1. Ca2Ta2O7 in Fd-3m, Au substituting for Ca, 1 in 8: HSE12s (remark: doubtful) calculated width of the largest electronic gap close to E_F 1.933 eV
2. ScAl₂N₃ (scandium aluminum nitride) in Cm, magnesium replacing scandium (MgSc) (site 2 of 2), 1 in every 6 substituted: HSE06 calculated width of the largest electronic gap close to E_F 3.989 eV, calculated HOMO-LUMO energy gap ΔE_HL 0.560 eV, total spin magnetic moment of the cell 1 Bohr magnetons, highest spin magnetic moment among all atomic sites 0.289 Bohr magnetons
3. Sc3In2GaN6 in P-3m1: HSE06 calculated width of the largest electronic gap close to E_F 1.699 eV, calculated HOMO-LUMO energy gap ΔE_HL 1.699 eV
4. MgHf₂O₅ (magnesium hafnium oxide) in Cmc2₁, neutral oxygen vacancy (VO) (site 3 of 5), 32-site supercell: r2SCAN calculated width of the largest electronic gap close to E_F 2.723 eV, calculated HOMO-LUMO energy gap ΔE_HL 2.391 eV
5. MoSTe in P3m1, selenium replacing sulfur (SeS) (site 1 of 3), 1 in every 12 substituted: HSE06+D3(BJ) calculated width of the largest electronic gap close to E_F 0.201 eV, calculated HOMO-LUMO energy gap ΔE_HL 0.201 eV
6. SrAl2Se2Te2 in Cccm, neutral Se-on-Te antisite, 28-atom cell: HSE06 calculated width of the largest electronic gap close to E_F 2.964 eV, calculated HOMO-LUMO energy gap ΔE_HL 2.964 eV
7. chalcopyrite GaCuSe₂, oxygen replacing selenium (OSe), 1 in every 20 substituted: HSEsol calculated width of the largest electronic gap close to E_F 1.360 eV, calculated HOMO-LUMO energy gap ΔE_HL 1.360 eV; vs measured: undoped GaCuSe2 (chalcopyrite, I-42d): band gap 1.7 eV (298 K)
8. In₂Ga₅Sb₇ (indium gallium antimonide) in I4̄m2, zinc replacing gallium (ZnGa) (site 1 of 3), 1 in every 10 substituted: HSE06 calculated width of the largest electronic gap close to E_F 0.342 eV, calculated HOMO-LUMO energy gap ΔE_HL 0.000 eV